First-principles data

Ca6As2Cl3Br3 (Pmmm), -1.5% biaxial strain in the (001) plane
functional: PBEsol
mh* (harmonic average over directions): 0.350 m_0
energy relative to the unstrained structure: 4.775 meV/atom
avg. in-plane stress (+ = tension): -1.710 GPa

MoRuN2 (R-3m)
functional: PBE
lowest zone-center optical phonon frequency (negative if imaginary): -189.1 1/cm

MoHfTe4, 2D sheet, +0.8% biaxial strain in its plane
functional: PW91
remark: doubtful: the cells may differ in a second way, such as a distortion that only some of them made, so their differences needn't come from the stated change
E_vac − EF: 5.20 eV

HgMgSe2 (R3m), at 4.5 GPa
functional: PBEsol+U
volume per atom: 25.5 Å^3/atom